Computed values

We ran DD-PBE0 on HSE06 geometries on a Ta dopant on a Hf site next to a H interstitial defect in monoclinic hafnia [P2₁/c, monoclinic] (charge -1, spin 1/2, about C1 symmetry, nucleus: Hf with 7 O at 2.07 to 2.25 Å, 3.49 Å from the atom with the most spin) (remark: hardly checked against measurements for such a metal; the isotropic part lacks core polarization) and found that its isotropic component of the ¹⁷⁷Hf hyperfine tensor is 8.86 MHz and its ¹⁷⁷Hf anisotropic hyperfine parameter b (A∥ = a + 2b) is 0.23 MHz.